DFT results

Within harmonic transition-state theory on RPBE//rev-vdW-DF2, the decomposition of the BN adsorbate to B and N adatoms on mixed Ni/Si-terminated NiSi(111) (remark: the barrier may be far too high, as the path may not begin at the reactant's lowest pose) is found to have a log10 k_fwd (s⁻¹) at 200 °C of -2.4, a log10 k_fwd (s⁻¹) at 300 °C of 0.4 and a log10 k_fwd (s⁻¹) at 400 °C of 2.3.
Within harmonic transition-state theory on optB88-vdW//rev-vdW-DF2, *SiH2F2 → *SiH2F + *F on C54-TiSi2(111) (Si-terminated) (remark: the same calculation in rev-vdW-DF2 missed its lab check on barriers) is found to have a log10 k_fwd (s⁻¹) at 200 °C of 3.6, a log10 k_fwd (s⁻¹) at 300 °C of 5.1, a log10 k_fwd (s⁻¹) at 400 °C of 6.1, a log10 of the reverse reaction rate per site in s⁻¹ at unit coverages and 300 °C of 6.8 and a reactive sticking coefficient at 300 °C (log10) of -8.1.
RhCl(CO)2* → RhCl(CO)* + CO* on Rh(111) with 7.9 CO/nm² preadsorbed (1.01 nm² cell) was studied in harmonic transition-state theory on RPBE//rev-vdW-DF2 (remark: an adsorbed state may be short-lived; may be too fast, as any rise to the separated fragments isn't counted), where its log10 k_fwd (s⁻¹) at 200 °C equals 8.9, its log10 k_fwd (s⁻¹) at 300 °C equals 9.5 and its log10 k_fwd (s⁻¹) at 400 °C equals 10.0.
the reaction Sc(CH3CH(CH2)CH3)Cp2* → ScCp2* + CH3CH(CH2)CH3* on Al/Sc-terminated Al3Sc(111) was studied in harmonic transition-state theory on optB88-vdW//rev-vdW-DF2 (remark: the same calculation in rev-vdW-DF2 missed its lab check on barriers; a pose with a barely broken bond is lower), where its log10 k_fwd (s⁻¹) at 200 °C equals 11.6, its log10 k_fwd (s⁻¹) at 300 °C equals 11.9 and its log10 k_fwd (s⁻¹) at 400 °C equals 12.2.
Within harmonic transition-state theory on rev-vdW-DF2, SiBrN(CH3)2(ads) → N(CH3)2(ads) + SiBr(ads) on TaSi2(10-12) with Si termination (remark: this method missed its lab check on barriers) is found to have a log10 k_fwd (s⁻¹) at 200 °C of 8.7, a log10 k_fwd (s⁻¹) at 300 °C of 9.5, a log10 k_fwd (s⁻¹) at 400 °C of 10.0 and a log10 of the reverse reaction rate per site in s⁻¹ at unit coverages and 300 °C of 7.6.
Within harmonic transition-state theory on r2SCAN+rVV10//rev-vdW-DF2, the surface step CH2CH* + O* → CH2C* + OH* on the (111) face of molybdenum (remark: the same calculation in rev-vdW-DF2 missed its lab check on barriers) is found to have a log10 k_fwd (s⁻¹ per site, unit coverages) at 200 °C of 4.6, a log10 k_fwd (s⁻¹ per site, unit coverages) at 300 °C of 6.1, a log10 k_fwd (s⁻¹ per site, unit coverages) at 400 °C of 7.2 and a log10 of the reverse reaction rate per site in s⁻¹ at unit coverages and 300 °C of 7.0.
SiH2F(ads) → SiH2(ads) + F(ads) on Si-terminated NiSi2(111) was studied in harmonic transition-state theory on rev-vdW-DF2 (remark: this method missed its lab check on barriers), where its log10 k_fwd (s⁻¹) at 200 °C equals 3.8, its log10 k_fwd (s⁻¹) at 300 °C equals 5.3, its log10 k_fwd (s⁻¹) at 400 °C equals 6.3 and its log10 of the reverse reaction rate per site in s⁻¹ at unit coverages and 300 °C equals 4.6.
Within harmonic transition-state theory on r2SCAN+rVV10//rev-vdW-DF2, the reaction CH3N(CH2)CHC(CH2)O* → CH2N(CH2)CHC(CH2)O* + H* on Cu(111) (remark: the same calculation in rev-vdW-DF2 missed its lab check on barriers) is found to have a log10 k_fwd (s⁻¹) at 200 °C of 3.5, a log10 k_fwd (s⁻¹) at 300 °C of 5.1, a log10 k_fwd (s⁻¹) at 400 °C of 6.2 and a log10 of the reverse reaction rate per site in s⁻¹ at unit coverages and 300 °C of 8.3.
Within harmonic transition-state theory on rev-vdW-DF2, *SiHCH3 → *SiCH3 + *H on t-WSi2(112) (tetragonal phase, Si-terminated) (remark: this method missed its lab check on barriers; the barrier may be too low, as DFT didn't follow the whole path) is found to have a log10 k_fwd (s⁻¹) at 200 °C of 7.9, a log10 k_fwd (s⁻¹) at 300 °C of 8.8, a log10 k_fwd (s⁻¹) at 400 °C of 9.4 and a log10 of the reverse reaction rate per site in s⁻¹ at unit coverages and 300 °C of 6.7.
the elementary step Al(CH3)3Cl* + TiCl3* → Al(CH3)2Cl* + Ti(CH3)Cl3* on the Al-terminated (110) surface of γ-TiAl was studied in harmonic transition-state theory on optB88-vdW//rev-vdW-DF2 (remark: the same calculation in rev-vdW-DF2 missed its lab check on barriers; the saddle is only one stage's, and another may be higher; DFT didn't follow the whole path), where its log10 k_fwd (s⁻¹ per site, unit coverages) at 200 °C equals 12.3, its log10 k_fwd (s⁻¹ per site, unit coverages) at 300 °C equals 12.3, its log10 k_fwd (s⁻¹ per site, unit coverages) at 400 °C equals 12.3 and its log10 of the reverse reaction rate per site in s⁻¹ at unit coverages and 300 °C equals 6.9.
the reaction chain-C6* → CCCC* + C2* on Ru/Si-terminated CsCl-type RuSi(110) (chain-C6: a chain of bare carbon atoms) was studied in harmonic transition-state theory on RPBE//rev-vdW-DF2 (remark: the surface itself rearranges; a much lower path may exist), where its log10 k_fwd (s⁻¹) at 200 °C equals -10.1, its log10 k_fwd (s⁻¹) at 300 °C equals -6.2, its log10 k_fwd (s⁻¹) at 400 °C equals -3.4 and its log10 of the reverse reaction rate per site in s⁻¹ at unit coverages and 300 °C equals 3.0.
the elementary step Ta(NH2)(HF)F3(ad) → Ta(NH2)F3(ad) + HF(ad) on ε-TaN(10-11) terminated by N atoms was studied in harmonic transition-state theory on RPBE//rev-vdW-DF2 (remark: freeing the products takes more than this barrier; a reactant or product has no intact minimum), where its log10 k_fwd (s⁻¹) at 200 °C equals 13.0, its log10 k_fwd (s⁻¹) at 300 °C equals 13.1 and its log10 k_fwd (s⁻¹) at 400 °C equals 13.0.